Formula; Case; Functional; Remark; CBM weight on Tl [%]; CBM spin splitting (minority − majority) [eV]
hexagonal SiC (4H, P6₃mc) containing 7.6×10²⁰ Tl atoms/cm³ in place of 1.56% of the C atoms; periodic supercell, dopant charge state q = 0, h site next to 4 Si, undoped r2SCAN cell parameters, site point group 3m, SOC not included; HSE06 on r²SCAN geometries; "not checked against measurements; another form is close in energy, and other methods may prefer it"; 2.6; 0.010